Calculated properties

crystal; space group; theory; formation energy from the elements [eV per atom]
monoclinic AuSb2Se; C2/m, no. 12; r2SCAN; -0.04
tetragonal Cs2Ce(AsO4)2; I4_1/amd, no. 141; r2SCAN; -2.15
monoclinic Zn3InGaO6; Cm, no. 8; r2SCAN; -1.79
monoclinic Mn2Au3; C2/m, no. 12; r2SCAN; -0.32
cubic InCr2Te4; Fd-3m, no. 227; r2SCAN+rVV10; -0.43
Y3NiIr; C2/m; r2SCAN; -0.58
cubic Mo6GaAl; Pm-3, no. 200; r2SCAN; -0.22
hexagonal SrAuSb; P-6m2, no. 187; r2SCAN+rVV10; -0.96
trigonal FrCrMo2O8; P-3m1, no. 164; r2SCAN+U; -2.13
monoclinic La8Y2Mg; C2/m, no. 12; r2SCAN; 0.04
hexagonal Rb3NbBr8; P6_3mc, no. 186; r2SCAN+rVV10; -1.48
MgScInSe3; Cmcm; r2SCAN+rVV10; -1.30
triclinic C15H13N3O5; P-1, no. 2; r2SCAN+rVV10; -0.12
triclinic Cu3Nb14S24; P1, no. 1; r2SCAN; -1.23
monoclinic Ti3Ni2Rh; P2/m, no. 10; r2SCAN; -0.51
BiCu3O2(SeO3)2Cl; Pmmn; r2SCAN+rVV10; -0.97
tetragonal Ba2MnTe2F2; P-4m2, no. 115; r2SCAN+rVV10; -2.61
orthorhombic La3BC3; Cmcm, no. 63; r2SCAN; -0.36
monoclinic K2BaThSe4; P2/m, no. 10; r2SCAN+rVV10; -1.96
monoclinic La6SiSb2S3; C2/m, no. 12; r2SCAN+rVV10; -1.84
cubic Y4SbTe3; Pm-3m, no. 221; r2SCAN+rVV10; -1.54
monoclinic K5PuO6; C2/m, no. 12; r2SCAN+U; -2.10
tetragonal Cs3PaSe8; I-42m, no. 121; r2SCAN+rVV10; -1.14
rhombohedral CeEuN2; R-3m, no. 166; r2SCAN; -1.52